Calculations on SrZnOS [P212121] with r2SCAN yield a field gradient Vzz (S) of 6.57 ×10²¹ V/m², a field gradient's asymmetry (S) of 0.77, a quadrupole coupling size (S) of 11.0 MHz and a highest NQR line (S) of 6.04 MHz.
With r2SCAN+U, we obtain for BaDyCo$_4$O$_7$ [Cmc2$_1$, #36] a field gradient Vzz (Ba) of -12.5 ×10²¹ V/m², a field gradient's asymmetry (Ba) of 0.59, a quadrupole coupling size (Ba) of 71.1 MHz and a highest NQR line (Ba) of 37.6 MHz.
With r2SCAN, we obtain for KNi$_2$P$_2$ [C2/m, #12] a field gradient Vzz (K) of 1.89 ×10²¹ V/m², a field gradient's asymmetry (K) of 0.53, a quadrupole coupling size (K) of 2.76 MHz, a highest NQR line (K) of 1.44 MHz, a field gradient Vzz (Ni) of 3.04 ×10²¹ V/m² and a field gradient's asymmetry (Ni) of 0.99.
With r2SCAN, we obtain for BaCu$_2$HfS$_4$ [I222, #23] a field gradient Vzz (S) of 3.97 ×10²¹ V/m², a field gradient's asymmetry (S) of 0.38, a quadrupole coupling size (S) of 6.67 MHz and a highest NQR line (S) of 3.41 MHz.
With r2SCAN+rVV10, we obtain for La3AgO [Pnma] a field gradient Vzz (Ag) of 4.61 ×10²¹ V/m², a field gradient's asymmetry (Ag) of 0.85, a field gradient Vzz (O) of 0.83 ×10²¹ V/m², a field gradient's asymmetry (O) of 0.58, a quadrupole coupling size (O) of 0.513 MHz and a highest NQR line (O) of 0.146 MHz.
With r2SCAN+U, we obtain for NaMgNpBr$_6$ [P$\bar{3}$1c, #163] a field gradient Vzz (Na) of -0.029 ×10²¹ V/m², a field gradient's asymmetry (Na) of 0.00, a quadrupole coupling size (Na) of 0.072 MHz, a highest NQR line (Na) of 0.036 MHz, a field gradient Vzz (Mg) of -0.02 ×10²¹ V/m² and a field gradient's asymmetry (Mg) of 0.00.
Calculations on Na$_2$TlLaCl$_6$ [R3, #146] with r2SCAN+rVV10 yield a field gradient Vzz (Tl) of 6.55 ×10²¹ V/m², a field gradient's asymmetry (Tl) of 0.00, a field gradient Vzz (La) of 2.81 ×10²¹ V/m², a field gradient's asymmetry (La) of 0.00, a quadrupole coupling size (La) of 14.0 MHz and a highest NQR line (La) of 3.00 MHz.
Calculations on tetragonal Ru2TbP2 [I4/mmm] with r2SCAN yield a field gradient Vzz (Ru) of 0.43 ×10²¹ V/m², a field gradient's asymmetry (Ru) of 0.00, a quadrupole coupling size (Ru) of 4.73 MHz, a highest NQR line (Ru) of 1.42 MHz, a field gradient Vzz (P) of 4.10 ×10²¹ V/m² and a field gradient's asymmetry (P) of 0.00.
Calculations on BaV2O6 [P21/c] with r2SCAN yield a field gradient Vzz (Ba) of 17.5 ×10²¹ V/m², a field gradient's asymmetry (Ba) of 0.74, a quadrupole coupling size (Ba) of 99.8 MHz, a highest NQR line (Ba) of 54.2 MHz, a field gradient Vzz (V) of 4.28 ×10²¹ V/m² and a field gradient's asymmetry (V) of 0.30.
Calculations on K$_6$SrBr$_8$ [Fm$\bar{3}$m, #225] with r2SCAN+rVV10 yield a field gradient Vzz (K) of 0.40 ×10²¹ V/m², a field gradient's asymmetry (K) of 0.65, a quadrupole coupling size (K) of 0.579 MHz, a highest NQR line (K) of 0.310 MHz and a field gradient Vzz (Sr) of 0.00 ×10²¹ V/m².
With r2SCAN, we obtain for CaCoRhAs$_2$ [I$\bar{4}$m2, #119] a field gradient Vzz (Ca) of -0.87 ×10²¹ V/m², a field gradient's asymmetry (Ca) of 0.09, a quadrupole coupling size (Ca) of 0.858 MHz, a highest NQR line (Ca) of 0.184 MHz, a field gradient Vzz (Co) of -0.39 ×10²¹ V/m² and a field gradient's asymmetry (Co) of 0.06.
Calculations on Sr$_4$MgRu$_3$O$_{12}$ [Im$\bar{3}$m, #229] with r2SCAN yield a field gradient Vzz (Sr) of -1.94 ×10²¹ V/m², a field gradient's asymmetry (Sr) of 0.53, a quadrupole coupling size (Sr) of 14.3 MHz, a highest NQR line (Sr) of 2.33 MHz, a field gradient Vzz (Mg) of -0.41 ×10²¹ V/m² and a field gradient's asymmetry (Mg) of 0.00.
Calculations on BaPd$_2$Si [Pmmn, #59] with r2SCAN yield a field gradient Vzz (Ba) of -16.7 ×10²¹ V/m², a field gradient's asymmetry (Ba) of 0.09, a quadrupole coupling size (Ba) of 95.2 MHz, a highest NQR line (Ba) of 47.7 MHz, a field gradient Vzz (Pd) of 13.6 ×10²¹ V/m² and a field gradient's asymmetry (Pd) of 0.17.
With r2SCAN, we obtain for MgIn$_6$Ga$_8$ [R$\bar{3}$, #148] a field gradient Vzz (Mg) of 1.67 ×10²¹ V/m², a field gradient's asymmetry (Mg) of 0.00, a quadrupole coupling size (Mg) of 8.04 MHz, a highest NQR line (Mg) of 2.41 MHz, a field gradient Vzz (In) of 3.46 ×10²¹ V/m² and a field gradient's asymmetry (In) of 0.90.
Calculations on Hf$_2$Zn$_2$Al [P4/mbm, #127] with r2SCAN yield a field gradient Vzz (Hf) of -21.0 ×10²¹ V/m², a field gradient's asymmetry (Hf) of 0.47, a quadrupole coupling size (Hf) of 1709 MHz, a highest NQR line (Hf) of 358 MHz, a field gradient Vzz (Zn) of -5.10 ×10²¹ V/m² and a field gradient's asymmetry (Zn) of 0.80.
With r2SCAN, we obtain for YScInGa [P4mm, #99] a field gradient Vzz (Y) of -0.75 ×10²¹ V/m², a field gradient's asymmetry (Y) of 0.00, a field gradient Vzz (Sc) of 0.57 ×10²¹ V/m², a field gradient's asymmetry (Sc) of 0.00, a quadrupole coupling size (Sc) of 3.01 MHz and a highest NQR line (Sc) of 0.646 MHz.
With r2SCAN, we obtain for ZrMnCuSi$_2$ [I$\bar{4}$m2, #119] a field gradient Vzz (Zr) of -0.60 ×10²¹ V/m², a field gradient's asymmetry (Zr) of 0.32, a quadrupole coupling size (Zr) of 2.54 MHz, a highest NQR line (Zr) of 0.748 MHz, a field gradient Vzz (Mn) of -4.14 ×10²¹ V/m² and a field gradient's asymmetry (Mn) of 0.48.
Calculations on CaMg$_6$VO$_8$ [P4/mmm, #123] with r2SCAN+U yield a field gradient Vzz (Ca) of 3.86 ×10²¹ V/m², a field gradient's asymmetry (Ca) of 0.00, a quadrupole coupling size (Ca) of 3.81 MHz, a highest NQR line (Ca) of 0.816 MHz, a field gradient Vzz (V) of 0.22 ×10²¹ V/m² and a field gradient's asymmetry (V) of 0.00.
Calculations on C9H13NO10 [P-1] with r2SCAN+rVV10 yield a field gradient Vzz (N) of 1.86 ×10²¹ V/m², a field gradient's asymmetry (N) of 0.16, a quadrupole coupling size (N) of 0.921 MHz and a highest NQR line (N) of 0.728 MHz.
Calculations on La$_3$RhNTe [P2$_1$/m, #11] with r2SCAN+rVV10 yield a field gradient Vzz (Te) of 6.87 ×10²¹ V/m² and a field gradient's asymmetry (Te) of 0.19.
Calculations on Tl$_2$InBr$_3$ [R$\bar{3}$c, #167] with r2SCAN+rVV10 yield a field gradient Vzz (Tl) of -2.80 ×10²¹ V/m², a field gradient's asymmetry (Tl) of 0.00, a field gradient Vzz (In) of -1.10 ×10²¹ V/m², a field gradient's asymmetry (In) of 0.00, a quadrupole coupling size (In) of 20.5 MHz and a highest NQR line (In) of 3.42 MHz.
Calculations on TiSiS [P4/nmm, #129] with r2SCAN yield a field gradient Vzz (Ti) of -1.89 ×10²¹ V/m², a field gradient's asymmetry (Ti) of 0.00, a quadrupole coupling size (Ti) of 11.3 MHz, a highest NQR line (Ti) of 2.41 MHz, a field gradient Vzz (Si) of -3.11 ×10²¹ V/m² and a field gradient's asymmetry (Si) of 0.00.
With r2SCAN+rVV10, we obtain for CsCoNpSe$_3$ [Cmcm, #63] a field gradient Vzz (Cs) of 6.18 ×10²¹ V/m², a field gradient's asymmetry (Cs) of 0.68, a quadrupole coupling size (Cs) of 0.513 MHz, a highest NQR line (Cs) of 0.104 MHz, a field gradient Vzz (Co) of 2.52 ×10²¹ V/m² and a field gradient's asymmetry (Co) of 0.62.
Calculations on SrAuScSe3 [C2/m] with r2SCAN yield a field gradient Vzz (Sr) of 2.79 ×10²¹ V/m², a field gradient's asymmetry (Sr) of 0.02, a quadrupole coupling size (Sr) of 20.6 MHz, a highest NQR line (Sr) of 3.43 MHz, a field gradient Vzz (Sc) of 1.55 ×10²¹ V/m² and a field gradient's asymmetry (Sc) of 0.29.